Calculated properties

At the r²SCAN level, the (310) surface of Fe3Pt (Pm-3n) shows a work function of 4.3 eV.
At the r²SCAN level, a (0001)-oriented surface of lithium palladium silicide Li₂PdSi (R3̄m, rhombohedral) shows a work function of 2.9 eV.
At the GGA-PBEsol level, a (001)-oriented surface of scandium hafnium nitride ScHf₂N₃ (Immm, orthorhombic) shows a work function of 2.1 eV.
At the r²SCAN level, a (101̄7)-oriented surface of lithium silver fluoride Li₃Ag₂F₄ (R3̄m, rhombohedral) shows a work function of 4.9 eV.